DFT results

With DFT-r2SCAN, we obtain for a neutral Se vacancy in La3SeO3 (R-3) (28-atom cell) a mean outward shift of the defect site's first shell of neighbours of -0.029 Å and a largest shift of a host atom of 0.035 Å. Calculations on intermetallic Ca4RhAu3 (R-3m) with N12 yield a calculated band gap of 0.00 eV. Calculations on a Ge atom occupying an In lattice site (site 1 of 2) in scandium indium gallium nitride ScIn4GaN6 (P3) (1 in 12) with DFT-r2SCAN yield a lattice constant a of 6.001 Å, a lattice constant c of 5.548 Å, a mean distance from the doped site to its 4 nearest neighbours of 1.900 Å and a change in volume per atom of -1.345 %. With DFT-HSE06, we obtain for a Ru atom occupying an Ir lattice site (site 1 of 2) in intermetallic Sc4Ir3Ni (I4/mmm) (1 in 12) a density of states within about 0.4 eV of the Fermi level of 0.301 states/eV per atom. Calculations on As substituting for Ge (site 1 of 3) in La2Ni3PtGe4 (C222) (1 in 12) with DFT-r2SCAN yield a density of states within about 0.4 eV of the Fermi level of 0.581 states/eV per atom. Calculations on a (010) surface slab of intermetallic ScZrZn3 (about 13 Å thick (on the ordered crystal's own axes), with Mg for the outermost Sc) with GAM yield a density of states within about 0.2 eV of the Fermi level of 0.660 states/eV per atom. Calculations on intermetallic Zr2TiAu(110) (P4/mmm) (8.8 Å film) with DFT-HSE06 yield a density of states within about 0.2 eV of the Fermi level of 0.750 states/eV per atom. Calculations on intermetallic Zn2InMg (P-1) with DFT-r2SCAN yield a density of states within about 0.4 eV of the Fermi level of 0.306 states/eV per atom. With r²SCAN+rVV10, we obtain for a (101) slab of barium beryllium nitride BaBe2N2 (I4/mcm) (7.0 Å film) an electron affinity of 1.64 eV. With DFT-r2SCAN, we obtain for a Te atom occupying a Se lattice site in Cd3Zn3S4Se2 (P-4m2) (1 in 4) a lattice constant a of 4.051 Å, a lattice constant c of 17.43 Å, a mean distance from the doped site to its 4 nearest neighbours of 2.676 Å and a change in volume per atom of 1.949 %. Calculations on a neutral Zr vacancy (site 3 of 3) in hafnium zirconium nitride HfZr5N6 (P-6m2) (48-atom cell, from the pure elements) with DFT-r2SCAN (remark: doubtful) yield a defect formation energy of 4.29 eV. With DFT-PBEsol, we obtain for F substituting for C (site 1 of 8) in 24R-SiC (R3m) (4.17% F) (remark: doubtful) a net spin moment of the cell of 0.245 μB and a largest spin moment on one atom of 0.016 μB. Calculations on intermetallic RhInBi(110) (F-43m) (16.0 Å film) with r²SCAN+SOC yield a density of states within about 0.2 eV of the Fermi level of 0.474 states/eV per atom. Calculations on the magnesium cadmium mercury sulfide MgCdHgS3 (Cm) with HISS yield a calculated widest gap near the Fermi level of 2.445 eV and a calculated gap between filled and empty levels of 2.445 eV. Calculations on Hg2Ge2P3As (C2) with DFT-HSE06 yield a calculated widest gap near the Fermi level of 0.533 eV and a calculated gap between filled and empty levels of 0.533 eV. With PBEsol+SOC, we obtain for ZrMoO4 (I41/amd) a hole mass (harmonic mean over directions) of 1.964 m_e, a largest spin moment on one atom of 1.720 μB and a largest orbital moment on one atom, in size of 0.076 μB. Calculations on Cu2GeS2Se (Imm2) with DFT (LDA) (remark: doubtful: it includes the strain energy of another functional's geometry) yield an energy of formation of -0.33 eV/atom. With DFT-r2SCAN, we obtain for In2Ga2N3As(11-20) (R3m) (5.3 Å film) a calculated band gap of 0.54 eV. With DFT-r2SCAN, we obtain for intermetallic Ti5Ni7(10-10) (P-3m1) (12.4 Å film) a surface energy of 2.29 J/m2. With PBEsol+DMFT, we obtain for a neutral W vacancy (site 1 of 3) in tungsten molybdenum oxide W3MoO8 (Cm) (36-atom cell) a largest lasting moment of a d shell in the paramagnet of 0.273 μB and a largest instantaneous moment of a d shell of 1.634 μB. With PET-OMat-S (machine-learned potential), we obtain for intermetallic Y3ScAl4 (P4/mmm) a shear modulus (Hill average) of 35.30 GPa, a Young's modulus (Hill average) of 90.04 GPa, an elastic constant C11 of 82.00 GPa, an elastic constant C12 of 59.88 GPa, an elastic constant C13 of 58.39 GPa and an elastic constant C33 of 83.41 GPa. With DFT-HSE06, we obtain for the (11-20) surface of Sc2C (P-3m1) (6.6 Å film) a density of states within about 0.2 eV of the Fermi level of 0.331 states/eV per atom. With DFT-r2SCAN, we obtain for the (110) surface of VW2Si6 (I4/mmm) (6.7 Å film) a density of states within about 0.2 eV of the Fermi level of 0.724 states/eV per atom. Calculations on Cs2PbBr4 (C2/m) with DFT-HSE06 yield a shortest distance between two atoms of 3.020 Å.